First-principles data

C16H18FN [C2, No. 5] | r²SCAN with spin–orbit coupling | spin splitting ΔEVB 0.00 meV | spin-orbit-induced spin splitting in the conduction band 0.00 meV